Calculated properties

BaCu(SO4)2 [P-1] | DFT (r2SCAN) | formation energy from the elements: -1.81 eV/atom
IrSbSe [Pca21] | DFT (r2SCAN) | bulk/shear modulus ratio: 1.58 | speed of sound (longitudinal): 4.93 km s⁻¹ | transverse wave speed cT: 2.89 km s⁻¹ | average acoustic velocity: 3.21 km s⁻¹ | T_Debye: 351 K | κ_min: 0.81 W/m·K
ZnAu2Cu2 [C2/m] | DFT (r2SCAN) | elastic stiffness constant C44: 39.2 GPa | elastic stiffness constant C55: 33.0 GPa | elastic stiffness constant C66: 53.6 GPa | elastic stiffness constant C15: 22.0 GPa | elastic stiffness constant C25: -3.7 GPa | elastic stiffness constant C35: -10.8 GPa
WNi2Se4 [I-42m] | r²SCAN+rVV10 | magnetic moment per atom: 0.00 Bohr magnetons per atom
Ir4MgLa2P3 [P-4m2] | DFT (r2SCAN) | magnitude of CQ(Mg): 3.98 MHz | maximum magnesium nuclear quadrupole resonance (NQR) frequency: 1.19 MHz
C9H13AgBr2N4S [P-1] | r²SCAN+rVV10 | formation energy from the elements: -0.12 eV/atom
Pd3InP [P1] | DFT (r2SCAN) | density of states at the Fermi level: 0.25 per eV per atom
V6C3N [R3] | DFT (r2SCAN) | elastic stiffness constant C15: 2.6 GPa